First-principles data

1. Ba$_{2}$RhBiN (space group P4/mmm, #123): r²SCAN+rVV10 d$_{NN}$(Rh–N) 1.87 Å, d$_{NN}$(Ba–N) 3.04 Å, d$_{NN}$(Ba–Bi) 3.57 Å
2. Sr$_{4}$GaAs$_{4}$ (space group P4$_{2}$/nmc, #137): r²SCAN+rVV10 d$_{NN}$(Ga–As) 2.49 Å, d$_{NN}$(Sr–Ga) 3.11 Å
3. CrTiF5 (space group C2/m): r²SCAN+U d$_{NN}$(Ti–F) 1.92 Å, d$_{NN}$(Cr–F) 1.96 Å
4. C$_{15}$H$_{13}$BrN$_{2}$O (space group P2$_{1}$, #4): r²SCAN+rVV10 d$_{NN}$(H–N) 1.02 Å, d$_{NN}$(C–H) 1.08 Å, d$_{NN}$(C–O) 1.24 Å, d$_{NN}$(C–N) 1.28 Å, minimum C–C interatomic distance 1.39 Å, d$_{NN}$(C–Br) 1.90 Å